| formula | symmetry | method | bulk modulus B_0 [GPa] |
|---|---|---|---|
| Fe3Rh3Pt2 | Pmmm, #47 | r2SCAN | 228 |